D022 VPt3 (space group I4/mmm) ((100) biaxial strain, ε∥ = +1.5%, ε⊥ = 0) was studied in r²SCAN, where its mean distance to the nearest neighbour equals 2.753 Å, its shortest distance from Pt to its first shell of neighbours equals 2.753 Å and its longest distance from Pt to its first shell of neighbours equals 2.812 Å.
rhombohedral LaZnPTe (space group R-3m) was studied in HSE06+D3(BJ), where its calculated smallest direct gap equals 0.592 eV.
Within MACE-MPA-0 (machine-learned potential), monoclinic intermetallic Mn2Co2Ni5 (space group C2/m) is found to have a formation energy of -0.03 eV/atom.
Within r²SCAN, cubic intermetallic PdCu4Sn (space group F-43m) is found to have a density of 9.710 g/cm³, a mean distance to the nearest neighbour of 2.573 Å, a lattice constant a of 6.896 Å and a mean distance from the Sn site to its 16 nearest neighbours of 2.891 Å.
rhombohedral Nb3VC3 (niobium vanadium carbide) (space group R3m) was studied in r²SCAN, where its volume equals 11.9 Å³/atom.
triclinic C16H4F10N4 (space group P-1) was studied in rVV10 (remark: doubtful), where its mean electron effective mass equals 3.31 m_e.
Within HSE06+D3, GeIBr2 (space group C2/m) is found to have a volume of 42.1 Å³/atom.
Within GGA-PBEsol, tetragonal intermetallic Co8Ag (space group I4/mmm) (remark: without LO-TO splitting) is found to have a highest zone-center phonon frequency of 340 cm-1.
Within WC, monoclinic HfTi2CrC4 (hafnium titanium chromium carbide) (space group C2/m) is found to have a density of states within about 0.2 eV of the Fermi level of 0.388 states/eV per atom, a spin polarisation near the Fermi level of 47.52 % and a largest spin moment on one atom of 1.628 μB.
Within HSEsol, tetragonal intermetallic YLu5Ru4Ni2 (space group I4/mmm) is found to have a volume of 17.8 Å³/atom.
Within optB88-vdW, orthorhombic Ni6Pd2Sn3Sb (nickel palladium tin antimonide) (space group Pmm2) ([001] axis strained uniaxially by +1%) is found to have a calculated band gap of 0.00 eV.
Within GGA-PBEsol, Hf3Mn2Ag (space group P4/mmm) (at 5 GPa) is found to have a reflectance at 589 nm of 54.60 %, a refractive index at 589 nm of 3.909, an extinction coefficient at 589 nm of 3.216, a refractive index at 193 nm of 1.420 and an extinction coefficient at 193 nm of 2.556.